DFT results

crystal	symmetry	system	theory	remark	result
tetragonal Ir2CoNi	I-4m2, #119	(100) facet, 3.6 Å slab	DFT (PBEsol)	-	mean distance to the nearest neighbour 2.447 Å; distance between the film's outermost nuclei 1.905 Å; shortest distance between two atoms 2.439 Å
monoclinic Ba4Bi2S	C2/m, #12	(100) facet, 12.3 Å slab	r2SCAN+SOC	doubtful: it includes the strain energy of another functional's geometry	surface energy 0.55 J/m²
tetragonal BaZn2AlSn	I4mm, #107	-	DFT (PBEsol)	-	elastic constant C33 85.23 GPa; elastic constant C44 22.07 GPa; Poisson's ratio (Hill average) 0.294; longitudinal speed of sound in a polycrystal 3.839 km/s; transverse speed of sound in a polycrystal 2.074 km/s; elastic Debye temperature 241.4 K
monoclinic Ga6Te4SeS	Cm, #8	2D sheet, 1 monolayer	rev-vdW-DF2	doubtful: it includes the strain energy of another functional's geometry	energy of formation -0.36 eV per atom
Ti4Zr2CoRh5	I4/mmm	-	r2SCAN meta-GGA	doubtful: it includes the strain energy of another functional's geometry	energy of formation -0.76 eV per atom
monoclinic Li3SbNi2O6	C2/m, #12	(010) facet, 4.5 Å slab	r2SCAN meta-GGA	-	electron affinity 4.02 eV
L12 FePt3	Pm-3m, #221	Si_Fe, site fraction 1/8	PET-OMat-S (machine-learned potential)	not the ground state	substitution energy -0.35 eV
hexagonal NbMnAs	P-62m, #189	(10-10) facet, 16.7 Å slab	DFT (PBEsol)	not the ground state; doubtful	surface energy 2.15 J/m²